Neutral v(Hg) in ordered Cd0.25Hg0.25Zn0.5Se (No. 111) (32-atom host supercell, chemical potentials taken from the elemental phases) was studied in LDA (remark: doubtful: it includes the strain energy of another functional's geometry), where its formation enthalpy equals 2.80 eV. Neutral v(P) (site 4 of 5) in B6P5As (No. 8) (24-atom host supercell, chemical potentials taken from the elemental phases) was studied in HSE06 (remark: doubtful: it includes the strain energy of another functional's geometry), where its formation enthalpy equals 4.84 eV. Within PBEsol, a neutral Sb-on-As antisite (site 2 of 3) in GaAlAsSb (P1) (36-atom cell, from the pure elements) is found to have a formation enthalpy of 0.47 eV. Neutral v(Li) (6-fold site) in NaLi4NBr2 (No. 166) (32-atom host supercell, chemical potentials taken from the elemental phases) was studied in SCAN (remark: doubtful: it includes the strain energy of another functional's geometry), where its formation enthalpy equals 1.40 eV. Neutral As(Ga) (site 4 of 4) in Ga4Al3P2As5 (No. 8) (42-atom host supercell, chemical potentials taken from the elemental phases) was studied in vdW-DF2 (remark: doubtful: it includes the strain energy of another functional's geometry), where its formation enthalpy equals 2.22 eV. Within PBEsol, a neutral Al-on-Ga antisite in Sr5Ga2Al3Sn (P-6m2) (33-atom cell, from the pure elements) is found to have a formation enthalpy of 0.53 eV. Within LDA, a neutral Cd vacancy (site 5 of 6) in MgCd6Se6Te (R3m) (42-atom cell, from the pure elements) (remark: doubtful: it includes the strain energy of another functional's geometry) is found to have a formation enthalpy of 3.64 eV. Within PBEsol, neutral Zr(Ge) in ZrNbGe2Sb2 (No. 99) (24-atom host supercell, chemical potentials taken from the elemental phases) is found to have a formation enthalpy of 1.98 eV.